{"formula": "Mn2Nb Laves phase (10-11) surface", "case": "top layer a half layer of Mn, then 2 Mn", "xc": "DFT-r2SCAN", "Mn surface-atom displacement along the outward normal, referenced to the slab center [Å]": -0.12}
{"formula": "VAgP2S6 (100) surface", "sg": "P2/c", "case": "top layer S, then 2 S", "xc": "r²SCAN+rVV10", "S surface-atom displacement along the outward normal, referenced to the slab center [Å]": 0.04}
{"formula": "CuYBaS3 (130) surface", "sg": "Cmcm", "case": "top layer Cu, then Ba", "xc": "DFT-r2SCAN", "Cu surface-atom displacement along the outward normal, referenced to the slab center [Å]": -0.50}
{"formula": "Np2Se5 (001) surface", "sg": "P42/nmc", "case": "top layer 2 Se, then Np", "xc": "DFT-r2SCAN", "Se surface-atom displacement along the outward normal, referenced to the slab center [Å]": 0.16}
{"formula": "Sn4Te5 (01-11) surface", "sg": "P-3m1", "case": "top layer Te, then Sn, Sn, Te, Te and Te", "xc": "r²SCAN+rVV10", "Te surface-atom displacement along the outward normal, referenced to the slab center [Å]": -0.30}
{"formula": "Pd2YGe2 (101) surface", "sg": "I4/mmm", "case": "top layer a half layer of Y, then Pd", "xc": "DFT-r2SCAN", "Y surface-atom displacement along the outward normal, referenced to the slab center [Å]": -0.49}
{"formula": "InNa3Cl6 (10-11) surface", "sg": "P-31c", "case": "top layer Cl, then Na", "xc": "r²SCAN+rVV10", "Cl surface-atom displacement along the outward normal, referenced to the slab center [Å]": -0.12}
{"formula": "NiSrGe2 (010) surface", "sg": "Cmcm", "case": "top layer Ge, then Sr", "xc": "DFT-r2SCAN", "Ge surface-atom displacement along the outward normal, referenced to the slab center [Å]": -0.36}
{"formula": "T′-La2PdO4", "sg": "I4/mmm", "case": "(101) surface, ending in half a plane of O over La", "xc": "DFT-r2SCAN", "O surface-atom displacement along the outward normal, referenced to the slab center [Å]": -0.14}
{"formula": "Co3Ca2O8 (01-1) surface", "sg": "P-1", "case": "top layer O, then O and CaCo", "xc": "r²SCAN+U", "O surface-atom displacement along the outward normal, referenced to the slab center [Å]": -0.10}
{"formula": "Ag3YP2S8 (001) surface", "sg": "C2/c", "case": "top layer P, then 2 S and S", "xc": "DFT-r2SCAN", "P surface-atom displacement along the outward normal, referenced to the slab center [Å]": -0.70}
{"formula": "Rb2SbBr6", "sg": "Fm-3m", "case": "(110) surface, ending in half a plane of Br over Rb2SbBr2", "xc": "r²SCAN+rVV10", "Br surface-atom displacement along the outward normal, referenced to the slab center [Å]": -0.06}
{"formula": "Rb2Mn(SO4)2·6H2O", "sg": "P21/c", "case": "(10-2) surface, ending in H over H and H", "xc": "r²SCAN+U", "H surface-atom displacement along the outward normal, referenced to the slab center [Å]": -1.03}
{"formula": "GaZr2 (100) surface", "sg": "I4/mcm", "case": "top layer a half layer of Ga, then Zr", "xc": "DFT-r2SCAN", "Ga surface-atom displacement along the outward normal, referenced to the slab center [Å]": -0.06}
{"formula": "C12H8Hg2I4N6", "sg": "P-1", "case": "(11-1) surface, ending in H (out of CH3) over CH2 (out of CH3) and 2 C", "xc": "r²SCAN+rVV10", "H surface-atom displacement along the outward normal, referenced to the slab center [Å]": 0.02}
{"formula": "Na4UO5", "sg": "I4/m", "case": "(001) surface, ending in Na4UO5 over Na4UO5", "xc": "DFT-r2SCAN", "Na surface-atom displacement along the outward normal, referenced to the slab center [Å]": 0.01, "U surface-atom displacement along the outward normal, referenced to the slab center [Å]": -0.02}
{"formula": "Yb2PbS4 (001) surface", "sg": "Pnma", "case": "top layer S, then S and Pb", "xc": "r²SCAN+rVV10", "S surface-atom displacement along the outward normal, referenced to the slab center [Å]": 0.04}
{"formula": "ZnBeGe2As4 (101) surface", "sg": "I-42m", "case": "top layer a half layer of Zn, then As", "xc": "DFT-r2SCAN", "Zn surface-atom displacement along the outward normal, referenced to the slab center [Å]": -0.76}
{"formula": "Sr2CoMoO6", "sg": "P-1", "case": "(10-1) surface, ending in half a plane of Co over SrO2", "xc": "r²SCAN+U", "Co surface-atom displacement along the outward normal, referenced to the slab center [Å]": -0.55}
{"formula": "MgCs3H5 (100) surface", "sg": "I4/mcm", "case": "top layer Cs, then 2 H", "xc": "DFT-r2SCAN", "Cs surface-atom displacement along the outward normal, referenced to the slab center [Å]": -0.07}
{"formula": "VCa2N3 (001) surface", "sg": "C2/c", "case": "top layer N, then Ca", "xc": "DFT-r2SCAN", "N surface-atom displacement along the outward normal, referenced to the slab center [Å]": -0.09}
{"formula": "RbAu (rubidium auride)", "sg": "Pm-3m", "case": "(100) slab, top layer a half layer of Rb, then Au", "xc": "DFT-r2SCAN", "remark": "The ionisation energy lies outside the usual range, so it may be wrong", "Rb surface-atom displacement along the outward normal, referenced to the slab center [Å]": -0.44}
{"formula": "Y2HfO5", "sg": "Cmcm", "case": "(100) surface, ending in Y2HfO5 over Y2HfO5", "xc": "DFT-r2SCAN", "Y surface-atom displacement along the outward normal, referenced to the slab center [Å]": -0.01, "Hf surface-atom displacement along the outward normal, referenced to the slab center [Å]": -0.22}
{"formula": "In4AuPdSr2 (010) surface", "sg": "Amm2", "case": "top layer In4AuPdSr2, then In4AuPdSr2", "xc": "DFT-r2SCAN", "Pd surface-atom displacement along the outward normal, referenced to the slab center [Å]": -0.20, "Au surface-atom displacement along the outward normal, referenced to the slab center [Å]": -0.13, "In surface-atom displacement along the outward normal, referenced to the slab center [Å]": 0.05, "Sr surface-atom displacement along the outward normal, referenced to the slab center [Å]": -0.04}